{"compound": "TiV2O4", "space_group": "Fd-3m", "system": "(311) surface", "method": "r2SCAN+U", "remark": "may be polar", "E_surf [J m⁻²]": 1.61}
{"compound": "BiCdLi", "space_group": "P63mc", "system": "(10-10) facet", "method": "r2SCAN+D4", "E_surf [J m⁻²]": 0.36}
{"compound": "CdBr2Cl3", "space_group": "P1", "system": "(0 0 1) facet", "method": "r2SCAN+rVV10", "remark": "may be polar", "E_surf [J m⁻²]": 0.22}
{"compound": "α-MgSO4", "system": "(1 1 2) facet", "method": "r2SCAN+rVV10", "E_surf [J m⁻²]": 0.64}
{"compound": "Cs3SI", "space_group": "Cmcm", "system": "(001) surface", "method": "r2SCAN meta-GGA", "E_surf [J m⁻²]": 0.16}
{"compound": "orthorhombic FeNdO3", "system": "(1 0 0) facet", "method": "r2SCAN meta-GGA", "E_surf [J m⁻²]": 1.35}
{"compound": "NiCrY2Si4", "space_group": "Pmmn", "system": "(0 1 1) facet", "method": "r2SCAN meta-GGA", "E_surf [J m⁻²]": 1.48}
{"compound": "AgI", "space_group": "Fm-3m", "system": "(311) surface", "method": "r2SCAN meta-GGA", "remark": "perhaps lowered by a distortion", "E_surf [J m⁻²]": 0.10}
{"compound": "Fe13Si2", "space_group": "P-1", "system": "(0 1 -1) facet", "method": "r2SCAN meta-GGA", "E_surf [J m⁻²]": 2.49}
{"compound": "Rb2SCl4", "space_group": "I4/mmm", "system": "(3 0 1) facet", "method": "r2SCAN+rVV10", "E_surf [J m⁻²]": 0.21}
{"compound": "Sm3S4", "space_group": "I-43d", "system": "(332) surface", "method": "r2SCAN meta-GGA", "E_surf [J m⁻²]": 0.72}
{"compound": "CuK2P", "space_group": "Cmcm", "system": "(1 0 0) facet", "method": "r2SCAN+rVV10", "E_surf [J m⁻²]": 0.38}
{"compound": "Ni4Co2Sr3P6", "space_group": "Immm", "system": "(0 1 1) facet", "method": "r2SCAN meta-GGA", "E_surf [J m⁻²]": 0.76}
{"compound": "TaMn2Fe6", "space_group": "Imm2", "system": "(110) surface", "method": "r2SCAN meta-GGA", "E_surf [J m⁻²]": 2.42}
{"compound": "Be3CoO", "space_group": "P-4m2", "system": "(2 0 3) facet, without spin polarization", "method": "DFT (PBEsol)", "remark": "perhaps lowered by a distortion", "E_surf [J m⁻²]": 2.51}
{"compound": "Fe6MoTi2", "space_group": "P-3m1", "system": "(11-20) facet", "method": "r2SCAN meta-GGA", "E_surf [J m⁻²]": 2.42}
{"compound": "CoYSi2", "space_group": "R-3m", "system": "(10-14) facet, without spin polarization", "method": "r2SCAN meta-GGA", "E_surf [J m⁻²]": 1.40}
{"compound": "LiMgH3", "space_group": "R3c", "system": "(02-21) surface", "method": "r2SCAN meta-GGA", "E_surf [J m⁻²]": 0.69}
{"compound": "Au4CuPd2Ni", "space_group": "P4/mmm", "system": "(1 0 0) facet", "method": "DFT (PBEsol)", "E_surf [J m⁻²]": 1.58}
{"compound": "V2P", "space_group": "Pnnm", "system": "(0 1 0) facet", "method": "r2SCAN meta-GGA", "E_surf [J m⁻²]": 2.34}
{"compound": "Na2OsVO6", "space_group": "C2/m", "system": "(001) surface", "method": "r2SCAN meta-GGA", "E_surf [J m⁻²]": 0.94}
{"compound": "NiP", "space_group": "Pbca", "system": "(0 0 1) facet, without spin polarization", "method": "r2SCAN meta-GGA", "E_surf [J m⁻²]": 0.95}
{"compound": "HfTi4N", "space_group": "C2/c", "system": "(11-3) surface", "method": "r2SCAN meta-GGA", "E_surf [J m⁻²]": 2.31}
{"compound": "Ti2Ca3Sr3Ge4O18", "space_group": "P1", "system": "(0 0 1) facet", "method": "r2SCAN meta-GGA", "E_surf [J m⁻²]": 1.22}